First-principles data

r2SCAN run on Fe3Mn4 in P1 finished: elastic shear modulus = 56 GPa, modulus of elasticity in tension = 139 GPa
r2SCAN run on Mn2CeSi2C in P4/mmm finished: elastic shear modulus = 100.7 GPa, modulus of elasticity in tension = 237 GPa
r2SCAN run on NbInBa2O6 in Fm-3m finished: elastic shear modulus = 87 GPa, modulus of elasticity in tension = 221 GPa
PBEsol run on Ti4As3 in I-43d finished: elastic shear modulus = 82 GPa, modulus of elasticity in tension = 207 GPa
r2SCAN run on RhTm3O6 in R-3 finished: elastic shear modulus = 60 GPa, modulus of elasticity in tension = 162 GPa
r2SCAN run on Ga3TiN4 in Pm-3m finished: elastic shear modulus = 124.9 GPa, modulus of elasticity in tension = 318 GPa
r2SCAN run on ThNi5 in P6/mmm finished: elastic shear modulus = 71 GPa, modulus of elasticity in tension = 187 GPa
r2SCAN run on FeTaB in P-62m finished: elastic shear modulus = 187 GPa, modulus of elasticity in tension = 454 GPa
r2SCAN run on Ir7Sc4Ge6 in Im-3m finished: elastic shear modulus = 112 GPa, modulus of elasticity in tension = 282 GPa
r2SCAN run on Co15Mn2Pr2 in R-3m finished: elastic shear modulus = 53 GPa, modulus of elasticity in tension = 141 GPa
r2SCAN run on Ni15Mn4Hf in P4/mmm finished: elastic shear modulus = 98 GPa, modulus of elasticity in tension = 251 GPa
r²SCAN+U run on SrMn2F6 in P-31m finished: elastic shear modulus = 23 GPa, modulus of elasticity in tension = 62 GPa
r²SCAN+U run on V3CaO6 in C2 finished: elastic shear modulus = 89 GPa, modulus of elasticity in tension = 226 GPa
r2SCAN run on Pt2Bi2O7 in Fd-3m finished: elastic shear modulus = 82.7 GPa, modulus of elasticity in tension = 218 GPa
r²SCAN+rVV10 run on ordered In0.2Al0.8Sb in I-4 finished: elastic shear modulus = 30 GPa, modulus of elasticity in tension = 76 GPa
r²SCAN+rVV10 run on AlGa2AsTe3 in Cm finished: elastic shear modulus = 27 GPa, modulus of elasticity in tension = 67 GPa
r2SCAN run on MnTiO3 in Pnma finished: elastic shear modulus = 102 GPa, modulus of elasticity in tension = 262 GPa
r2SCAN run on V2La3N6 in I4/mmm finished: elastic shear modulus = 87 GPa, modulus of elasticity in tension = 223 GPa
r²SCAN+U run on ZnCrO5As in C2/c finished: elastic shear modulus = 58 GPa, modulus of elasticity in tension = 153 GPa
r2SCAN run on ZnNi3YB in P6/mmm finished: elastic shear modulus = 73 GPa, modulus of elasticity in tension = 189 GPa
r²SCAN+rVV10 run on stannite-type ZnCu2SiTe4 finished: elastic shear modulus = 28 GPa, modulus of elasticity in tension = 73 GPa
PBEsol run on V2Ti2C3 in R-3m finished: elastic shear modulus = 139 GPa, modulus of elasticity in tension = 352 GPa
r2SCAN run on Co3Fe2Th in Cmmm finished: elastic shear modulus = 41 GPa, modulus of elasticity in tension = 111 GPa
r2SCAN run on Ti3GaN2 in P63/mmc finished: elastic shear modulus = 128 GPa, modulus of elasticity in tension = 315 GPa
r2SCAN run on GaFe3Ta2 in P63/mmc finished: elastic shear modulus = 106 GPa, modulus of elasticity in tension = 267 GPa
r2SCAN run on Cu2Al6O5(BO3)4 in Cm finished: elastic shear modulus = 79 GPa, modulus of elasticity in tension = 199 GPa
r2SCAN run on La2SiO2 in I4/mmm finished: elastic shear modulus = 30.1 GPa, modulus of elasticity in tension = 77 GPa
r2SCAN run on CrV5 in P-3m1 finished: elastic shear modulus = 49 GPa, modulus of elasticity in tension = 129 GPa
r2SCAN run on Ni4Nb5P4 in I4/m finished: elastic shear modulus = 119 GPa, modulus of elasticity in tension = 303 GPa
r²SCAN+rVV10 run on PaSrCl6 in R-3 finished: elastic shear modulus = 8 GPa, modulus of elasticity in tension = 22 GPa
r²SCAN+U+rVV10 run on CrFeMgO4 in Imma finished: elastic shear modulus = 74 GPa, modulus of elasticity in tension = 196 GPa
r2SCAN run on Ni2PrCaO6 in Pmn21 finished: elastic shear modulus = 77 GPa, modulus of elasticity in tension = 203 GPa